DFT results

aqueous-phase silicon–oxygen bond scission by H3PO4 with H3O⁺ participation in silicon oxynitride modeled as the Si(NH2)(OH)2-OSiH3 cluster, associative mechanism, 3 additional explicit waters, preformed etchant complex at 1 mol/L | r2SCAN-D4/SMD//B3LYP-D4 (remark: this method missed its lab check) | relative Gibbs energy of the post-reaction complex (25 °C, separated reactants as zero): -1.9 kJ/mol
a-GaZnO (Ga:Zn = 1:1), O atom (bonded to 1 Ga and 2 Zn; 2.51 Å from the defect) at an O vacancy holding two H (charge 0; as two H on metals; the missing O was bonded to 2 Ga and 1 Zn; nearest metals Ga at 1.7 Å, Ga at 2.0 Å, Zn at 2.4 Å, Zn at 3.0 Å and Zn at 3.3 Å) | HSE06 on r2SCAN geometries (remark: such values missed their lab check; a learned potential made the glass) | ¹⁷O C_Q: 5.13 MHz
ordered AlSb0.75As0.25 (P-43m), aluminum-site niobium, alloy with ordered site occupancies | r2SCAN+rVV10 with HSE06 band edges (remark: spin-orbit coupling matters here, and is left out; less sure for a partly filled d or f shell) | ε(0/+) − Ev: 0.33 eV | Ec − ε(0/+): 1.09 eV
CH3C on Al/Ru-terminated RuAl(110) | r2SCAN+rVV10//rev-vdW-DF2 (remark: the same calculation in rev-vdW-DF2 missed its lab check; the slab's lower magnetic state isn't used) | formation energy relative to CH4(g) and H2(g): 1.01 eV
hydroxylated monoclinic ZrO2(-111) surface (4.5 bridging OH/nm²), C atom (bonded to 3 H and S) of intact adsorbed MeSH, surface coverage 0.75 nm⁻² | r2SCAN+rVV10 (remark: at best metastable, as a reacted form is lower) | C-H bond distance: 1.09 angstrom | C-S bond distance: 1.81 angstrom | vertical position with respect to the top non-H surface atom prior to adsorption: 2.0 angstrom
a-GaZnO (Ga:Zn = 1:5), O atom (neighbours Zn at 1.86 Å (which has 2 O), Zn at 1.92 Å (4 O), Zn at 1.92 Å (4 O); 3.04 Å from the defect) at an O vacancy holding one H (charge 0; as H on metal; the missing O was bonded to 1 Ga and 3 Zn; nearest metals Zn at 1.6 Å, Ga at 1.9 Å, Zn at 2.3 Å, Zn at 2.3 Å and Ga at 3.2 Å) | r²SCAN (remark: not checked against measurements; a learned potential made the glass; it may ionize in a larger cell; this form is never the stable one in HSE06) | ¹⁷O isotropic hyperfine coupling constant: -55.8 MHz | smallest-magnitude principal value of the ¹⁷O hyperfine tensor: -48.3 MHz | intermediate-magnitude ¹⁷O A-tensor principal component: -48.4 MHz | principal ¹⁷O hyperfine coupling constant of largest magnitude: -70.6 MHz
4H-CSi, carbon-site nitrogen paired with carbon-site chlorine, most favourable atomic arrangement for each defect charge | DD-r2SCAN (remark: not checked against measurements) | minimum principal component of the elastic dipole tensor for q = 0 (positive = expansive): 9.5 eV | intermediate eigenvalue of the elastic dipole tensor in charge state 0 (positive for lattice expansion): 16.1 eV | largest eigenvalue of the defect force-dipole tensor at charge 0 (positive when the defect expands the lattice): 33.5 eV
bare GaN(10-10) surface, ordered monolayer of the amine C8H19N (R-NH2 → RNH2*, R = octyl), Γ = 4.06 molecules nm⁻², 2/cell | r2SCAN+rVV10 on rev-vdW-DF2 geometries (remark: this kind of calculation missed its lab check; such changes were mostly too negative; protons moved, so the layer isn't quite the equation's product) | ΔΦ (vacuum level shift, no band bending): -1.54 eV
reaction WBr5(g) + 15/17 (CH3)3CNH2(g) → W(s) + 20/17 CH3CCH(g) + 0.4412 N2(g) + 5 HBr(g) | optB88-vdW//rev-vdW-DF2 (remark: this method missed its lab check, putting depositions too far uphill) | ZPE-uncorrected reaction energy (electronic energies only): 5.30 eV | Gibbs free energy of reaction at 200 °C and 1 bar partial pressure of each gas: 1.36 eV | Gibbs free energy of reaction at 300 °C and 1 bar partial pressure of each gas: 0.69 eV | Gibbs free energy of reaction at 400 °C and 1 bar partial pressure of each gas: 0.02 eV
shorted W(110)/w-Al0.67Sc0.33N(0001)/Al(111) stack, listed bottom/film/top, 8 cation planes thick, ordered alloy with zigzag chains of the rarer cation, bcc W and fcc Al strained to fit the film, abrupt single-domain model, polarized away from the top interface | HSE06 band edges on the r2SCAN+rVV10 line-up (remark: this method missed its lab check; an electrode reconstructed) | Φn (P pointing away from the interface): 1.34 eV | φBn at the interface where P points from the film into the electrode: 1.83 eV | p-type Schottky barrier with polarisation pointing away from the interface: 2.98 eV | hole SBH at the interface on the head side of the polarization vector: 2.49 eV
second transition state in the aqueous cleavage of the Si-N bond of Si(NH2)F2-NHSiH3 (a cluster model of silicon nitride) by F⁻ with NH4⁺, 3 further explicit waters, etchant at 1 mol/L, its parts already together, associative path; at this point: H transfer | ωB97M-V/SMD//B3LYP-D4 | Si-N WBO (bond to leaving group): 0.81 | charge of the central Si in Knizia's intrinsic atomic orbital scheme: 1.94 e | leaving-nitrogen IAO charge: -1.19 e
gas-phase protolysis AlH(CH3CH(CH3)O)(CH3) + H2 → AlH2(CH3CH(CH3)O) + CH4 | ωB97X-D3(BJ) | ΔrS(298 K, 1 bar): 14.9 J/(mol K) | ΣZPE(products) − ΣZPE(reactants): 15.3 kJ/mol
amorphous In-Ga-Zn oxide (In:Ga:Zn = 1:3:6), Ga atom (bonded to 4 O at 1.83 to 1.87 Å), defect-free, quenched sample 5 | LAK on r2SCAN geometries (remark: such values missed their lab check; a learned potential made the glass) | ⁷¹Ga quadrupolar coupling constant C_Q: -12.8 MHz
(110) facet of MgF2, reaction Mg* + 2 F* + CH3CN(g) → Mg vacancy + MgF2(CH3CN)(g) at a top Mg atom (originally bonded to 5 F), lateral cell area of 1.58 nm² | ωB97M-V//r2SCAN+rVV10 (remark: not checked against measurements) | overall reaction energy per atom removed: 4.92 eV
wurtzite AlN (P63mc), nitrogen-site sulfur paired with aluminum-site lithium, charge +1, spin 1, about Cs symmetry, nucleus: Al with 4 N at 1.86 to 1.93 Å, 1.93 Å from the atom with the most spin, mean of 2 alike | r2SCAN on HSE06 geometries (remark: the isotropic part lacks core polarization) | ²⁷Al isotropic hyperfine coupling constant: -11.6 MHz | ²⁷Al anisotropic hyperfine constant b (A∥ = a + 2b): 1.02 MHz
threefold-coordinated Si atom (O_3≡Si•) near the interface of SiO2 on Si(111) (model 2), 1.2 Å into the amorphous SiO2 from interface 1, total charge 0, reaction: Si• + H2 → Si-H + H | LC-ωPBE (remark: one path at one site in one model; the same calculation in HSE06 missed its lab check) | initial-state energy on the reaction path, measured from the bare neutral dangling bond and isolated H2: 0.07 eV | TS energy referenced to the separated reactants, neutral dangling bond and gas-phase H2: 0.55 eV | final-state energy relative to the isolated neutral dangling bond and gas-phase H2: 0.28 eV | E(separated products) − E(separated reactants): 0.26 eV